DFT results

Calculations on Y2C electride (R-3m, No. 166) with DFT (LDA) yield a formation energy of -0.32 eV per atom.
With r2SCAN+SOC, we obtain for Cd5S2SeTe2 (Cm, No. 8) (remark: doubtful: it includes the strain energy of another functional's geometry) a formation energy of -0.68 eV per atom.
Calculations on a sheet of HfTi2Se6 (P-31m) (1 layer) with r2SCAN+D3(BJ) yield a formation energy of -1.28 eV per atom.
Calculations on HfZrPd12In2 (I4/mmm, No. 139) with AM05 (remark: doubtful: it includes the strain energy of another functional's geometry) yield a formation energy of -0.70 eV per atom.